Computed values

Calculations on Mg2C3 (Pnnm) with r2SCAN+rVV10 yield an average volume per atom of 12.4 Å3/atom. Calculations on aluminum telluride (Al2Te3) (I41md, tetragonal) with WC yield an average volume per atom of 35.1 Å3/atom.